Calculated properties

[revPBE+D3(BJ)] hexagonal LaCl3 [P63/m, hexagonal], (0001) in-plane biaxial strain of +1.2%: elastic strain energy = 0.965 meV/atom, average of the two in-plane principal stresses (tension taken as positive) = 0.487 GPa
[PET-MAD-S 1.6 (machine-learned potential)] GaAl4Sb5 [Imm2], +1.5% biaxial strain in the (100) plane, other dimensions held: elastic strain energy = 4.935 meV/atom, average of the two in-plane principal stresses (tension taken as positive) = 1.735 GPa
[PBE+D3(BJ)-ATM] ScInN2 [P4/mmm, tetragonal], +2% axial strain in the [001] direction: elastic strain energy = 3.284 meV/atom, uniaxial stress (tension positive) = 4.241 GPa
[MACE-MPA-0 (machine-learned potential)] TiNiSi2 [P4/mmm, tetragonal], +1% axial strain in the [001] direction: elastic strain energy = 0.630 meV/atom, uniaxial stress (tension positive) = 1.628 GPa
[MACE-MPA-0 (machine-learned potential)] SnSi3CGe3 [Cm, monoclinic], (001) in-plane biaxial strain of -2.25%: elastic strain energy = 5.245 meV/atom, average of the two in-plane principal stresses (tension taken as positive) = -1.981 GPa
[rigid-ion Morse (force field)] Zn2SnSiO6 [R3, rhombohedral], (0001) in-plane biaxial strain of -1.2%: elastic strain energy = 4.019 meV/atom, average of the two in-plane principal stresses (tension taken as positive) = -5.402 GPa
[PBE+D3(BJ)] W4Se7Te [Pm, monoclinic], (001) in-plane biaxial strain of +1.6%: elastic strain energy = 6.826 meV/atom, average of the two in-plane principal stresses (tension taken as positive) = 3.322 GPa
[DFT (LDA)] MgZn2O3 [P3m1], +2.25% biaxial strain in the (0001) plane: elastic strain energy = 6.640 meV/atom, average of the two in-plane principal stresses (tension taken as positive) = 3.849 GPa
[DFT-PBE] FeSi-type RuSi, +1.5% (110) biaxial strain, out-of-plane dimension fixed: elastic strain energy = 8.699 meV/atom, average of the two in-plane principal stresses (tension taken as positive) = 6.750 GPa
[SCAN] MgZnHfSnO6 [R3], -1.2% uniaxial strain along [0001]: elastic strain energy = 1.192 meV/atom, uniaxial stress (tension positive) = -2.620 GPa
[DFT (LDA)] TiAsCl [P3m1], +1% biaxial strain in the (0001) plane, other dimensions held: elastic strain energy = 1.739 meV/atom, average of the two in-plane principal stresses (tension taken as positive) = 1.394 GPa
[DFT-PBE] HfZrO4 [P-4m2, tetragonal], (100) in-plane biaxial strain of +1.2%: elastic strain energy = 2.227 meV/atom, average of the two in-plane principal stresses (tension taken as positive) = 2.704 GPa
[PET-OMat-S (machine-learned potential)] Ga3AlO6 [R3], +0.75% uniaxial strain along [0001]: elastic strain energy = 0.538 meV/atom, uniaxial stress (tension positive) = 2.292 GPa
[PET-OMAD-S (machine-learned potential)] Sn4S5Se3, nanosheet, ε_biax = +2.4% in plane: elastic strain energy = 11.13 meV/atom, average in-plane stress σ2D (+ tensile, − compressive) = 1.772 N/m
[RPBE] Cd4SnSiO8 [I-4, tetragonal], +1.5% axial strain in the [001] direction: elastic strain energy = 0.506 meV/atom, uniaxial stress (tension positive) = 0.719 GPa
[DFT-PBEsol] NbTi3O8 [C2/m, monoclinic], (001) in-plane biaxial strain of -3%: elastic strain energy = 17.81 meV/atom, average of the two in-plane principal stresses (tension taken as positive) = -8.709 GPa
[GFN1-xTB (tight binding)] InGaAlAs3 [Cm, monoclinic], -1% axial strain in the [001] direction: elastic strain energy = 0.300 meV/atom, uniaxial stress (tension positive) = -0.406 GPa
[DFT (r2SCAN)] R8 Si, +1% axial strain in the [0001] direction: elastic strain energy = 0.759 meV/atom, uniaxial stress (tension positive) = 1.343 GPa
[DFT-PBEsol] In2Ga2As3Sb [Cm, monoclinic], (001) in-plane biaxial strain of -1.5%: elastic strain energy = 3.841 meV/atom, average of the two in-plane principal stresses (tension taken as positive) = -1.505 GPa
[DFT-PBEsol] GeSiO4 [C2, monoclinic], +2.4% (001) biaxial strain, out-of-plane dimension fixed: elastic strain energy = 2.901 meV/atom, average of the two in-plane principal stresses (tension taken as positive) = 1.536 GPa
[DFT-PBE] Fe2Co2PtNi [Amm2, orthorhombic], +2% (001) biaxial strain, out-of-plane dimension fixed (remark: doubtful): elastic strain energy = 11.16 meV/atom
[EAM (force field)] Au7Cu [C2/m], +2% biaxial strain in the (100) plane: elastic strain energy = 5.297 meV/atom, average of the two in-plane principal stresses (tension taken as positive) = 2.730 GPa
[SevenNet-0 (machine-learned potential)] TaNbAsP [Imm2, orthorhombic], (010) in-plane biaxial strain of -2.4%: elastic strain energy = 10.35 meV/atom, average of the two in-plane principal stresses (tension taken as positive) = -4.213 GPa
[PET-OMat-S (machine-learned potential)] A15 V3Sn [Pm-3n], +1.5% biaxial strain in the (001) plane: elastic strain energy = 2.729 meV/atom, average of the two in-plane principal stresses (tension taken as positive) = 2.005 GPa
[DFT-PBEsol] MgGa2GeN4 [Pmm2, orthorhombic], (001) in-plane biaxial strain of +2%: elastic strain energy = 5.872 meV/atom, average of the two in-plane principal stresses (tension taken as positive) = 4.027 GPa
[PET-OMat-S (machine-learned potential)] Ba2Fe2OS2F2 [I4/mmm], -1.2% uniaxial strain along [001]: elastic strain energy = 0.543 meV/atom, uniaxial stress (tension positive) = -0.792 GPa
[PBE+D3(BJ)] BiSb5Te6 [P3m1, trigonal], (0001) in-plane biaxial strain of +1.6%: elastic strain energy = 3.640 meV/atom, average of the two in-plane principal stresses (tension taken as positive) = 1.124 GPa
[SevenNet-0 (machine-learned potential)] CdZnO2 [P3m1, trigonal], (0001) in-plane biaxial strain of -0.5%: elastic strain energy = 0.324 meV/atom, average of the two in-plane principal stresses (tension taken as positive) = -0.713 GPa
[PET-OMat-S (machine-learned potential)] Ge3Si7 [R3m], +3% biaxial strain in the (0001) plane, other dimensions held: elastic strain energy = 22.63 meV/atom, average of the two in-plane principal stresses (tension taken as positive) = 5.349 GPa
[DFT (r2SCAN)] SiGe7 [P-43m], +1% biaxial strain in the (110) plane: elastic strain energy = 2.413 meV/atom, average of the two in-plane principal stresses (tension taken as positive) = 1.707 GPa
[GFN1-xTB (tight binding)] PbSi9 [I-4, tetragonal], under +1.8% shear between [110] and [001]: elastic strain energy = 1.188 meV/atom, shear stress = 0.901 GPa
[Tersoff (force field)] GeSi5 [P3m1], -2% uniaxial strain along [0001]: elastic strain energy = 4.308 meV/atom, uniaxial stress (tension positive) = -3.366 GPa